First-principles data

DFT-LDA run on Mo1 Sn3 Te10 V1 (space group #8) (remark: doubtful: the smearing may have much effect on the result) finished: magnetic moment = 0.03 μB/atom
r2SCAN meta-GGA run on Ni4 O5 Zn1 (space group #71), (001)-oriented surface, 21.9 Å film (remark: not the ground state) finished: magnetic moment = 0.80 μB/atom
GGA-PBEsol run on Co1 Ga1 Hg1 Rh1 (space group #216) finished: magnetic moment = 0.05 μB/atom
GGA-PBEsol run on Co2 Ni2 Ru3 (space group #8) finished: magnetic moment = 0.15 μB/atom
TM run on Cl4 Cr1 Rb2 (space group #139), (100)-oriented surface, 9.9 Å film finished: magnetic moment = 0.57 μB/atom
r2SCAN meta-GGA run on Co3 Ni1 (space group #166) finished: magnetic moment = 1.55 μB/atom
HSE06 hybrid DFT run on Fe2Al (space group I4/mmm) finished: magnetic moment = 1.79 μB/atom
GGA-PBEsol run on Al4 Co5 Fe1, slab model of the (110) surface, about 8 Å thick, with Zn for the outermost Al finished: magnetic moment = 0.56 μB/atom
HSE06 hybrid DFT run on As1 Ni2 O8 P1 (space group #44) finished: magnetic moment = 0.17 μB/atom
GGA-PBEsol run on Ni (space group Fm-3m), (111) surface, 12.0 Å film finished: magnetic moment = 0.65 μB/atom
r2SCAN+rVV10 run on Sc3Ir2Co (space group Cmmm), (010) surface, 20.1 Å film finished: magnetic moment = 0.12 μB/atom
HSE06 hybrid DFT run on Eu1 K1 Na1 Nb1 O5 (space group #129), (100)-oriented surface, 5.6 Å film finished: magnetic moment = 0.67 μB/atom
r2SCAN meta-GGA run on Cr2 Sb1 Te6 (space group #162) (remark: not the ground state) finished: magnetic moment = 0.52 μB/atom
HSE06 hybrid DFT run on Fe1 Ir2 Ni8 (space group #12), (110)-oriented surface, 10.3 Å film finished: magnetic moment = 1.10 μB/atom
GGA-PBEsol run on SmCuO2 (space group R-3m) finished: magnetic moment = 1.25 μB/atom
vdW-DF run on Hf1 O4 V1 (space group #14) finished: magnetic moment = 0.17 μB/atom
HSE06 hybrid DFT run on Co3 Fe1 Sc4 (space group #139), (100)-oriented surface, 4.3 Å film finished: magnetic moment = 0.43 μB/atom
GGA-PBEsol run on Fe1 Ni2 Pt4 (space group #71) finished: magnetic moment = 0.78 μB/atom
rVV10 run on I6 Mn2 Pb1 (space group #12) finished: magnetic moment = 1.11 μB/atom
WC run on Fe2 Mg1 (space group #194), (10-10)-oriented surface, 12.4 Å film finished: magnetic moment = 1.57 μB/atom
HSEsol run on Cu2 Ni1 O3 (space group #59), (010)-oriented surface, 4.7 Å film (remark: not the ground state; doubtful) finished: magnetic moment = 0.53 μB/atom
r2SCAN meta-GGA run on Cr3 Si4 (space group #139), (110)-oriented surface, 4.3 Å film finished: magnetic moment = 0.27 μB/atom
r2SCAN meta-GGA run on B4 Cr1 Ta1 (space group #191), (11-20)-oriented surface, 4.6 Å film finished: magnetic moment = 0.04 μB/atom
HSE06 hybrid DFT run on Ti2Cu3Al (space group P63/mmc), (10-10) surface, 4.3 Å film finished: magnetic moment = 0.65 μB/atom
BEEF-vdW run on Co2Pt6Ni (space group Fmmm), (010) surface, 5.6 Å film finished: magnetic moment = 0.83 μB/atom
TM run on KAgReBr3Cl3 (space group P1) finished: magnetic moment = 0.33 μB/atom
HSE06 hybrid DFT run on Ge2 Ru3 V1 (space group #123), (101)-oriented surface, 8.5 Å film finished: magnetic moment = 0.09 μB/atom
MS1 run on Ni3 Pd1 Pt1 (space group #6) finished: magnetic moment = 0.68 μB/atom
rVV10 run on Fe1 La1 Si2 (space group #63), (001)-oriented surface, 10.0 Å film finished: magnetic moment = 0.21 μB/atom
HSE12s run on Co1 Cr1 O4 (space group #63), (110)-oriented surface, 4.5 Å film finished: magnetic moment = 0.50 μB/atom
HSE06 hybrid DFT run on Au1 Mn1 O3 (space group #11), (100)-oriented surface, 8.9 Å film (remark: not the ground state) finished: magnetic moment = 0.80 μB/atom
HSE06 hybrid DFT run on Cu1 Fe1 Pd2 (space group #139), (100)-oriented surface, 3.9 Å film (remark: doubtful: the cells may be in different spin or electronic states, so their differences needn't come from the stated change) finished: magnetic moment = 0.96 μB/atom